When the gas-phase ligand exchange Ta((CH3)3CN)(N(CH3)2)3 + Al(CH3)3 → Ta((CH3)3CN)(N(CH3)2)2(CH3) + Al(N(CH3)2)(CH3)2 is calculated with ωB97X-D3(BJ), the length of the new tantalum–carbon bond in the first reaction product is 2.19 angstrom, the Mayer bond order of the new Ta-C bond in the first product is 1.05, the charge on Ta in the first product from Hirshfeld population analysis is 0.66 e, the new Al–N bond length in the second product is 1.78 angstrom, the Mayer bond order between the newly bonded Al and N atoms in the second product is 1.14 and the Hirshfeld charge of the aluminum atom in the second product is 0.57 e.